{"compound": "elementary step ScI3* + AlCl2* → AlCl2I* + ScI2* on Al/Sc-terminated Al3Sc(111)", "method": "rev-vdW-DF2", "remark": "the barrier may be too low, as DFT didn't follow the whole path", "d(Sc–I) at the transition state for the bond being cleaved [Å]": 3.66, "length of the forming I-Al bond in the transition state [Å]": 2.76, "abs(ν_imag) at the TS, rigid slab [1/cm]": 30, "Bader charge on the adsorbate in the transition state (net) [e]": -0.82, "E_ZPE(TS) − E_ZPE(IS) [eV]": -0.01}